Simulation summary

The neutral palladium vacancy (site 4 of 4) in Hf<sub>2</sub>Pd<sub>9</sub>Bi (P4/mmm) (periodic cell with 24 atoms) was studied in vdW-DF2, where its density of electronic states g(E) within roughly 0.4 eV on either side of the Fermi level equals 0.355 states/eV per atom. Within HSE, a tin-on-zirconium substitution (15-fold site) in Zr<sub>3</sub>IrN (Cmcm) (site fraction 1/18) is found to have a substitution energy E<sub>sub</sub> of 1.95 eV. Within GGA-PBEsol, an aluminum-on-indium substitution (next to 1 N) in In<sub>4</sub>NPAs<sub>2</sub> (Pmm2) (site fraction 1/16) is found to have a substitution energy E<sub>sub</sub> of -1.04 eV. cubic perovskite strontium ferrate(IV) was studied in HSE, where its largest on-site spin moment equals 3.581 μ_B. When it is measured, the ordered moment is 2.7 μB (cubic perovskite, for Fe, spiral order, near-stoichiometric oxygen).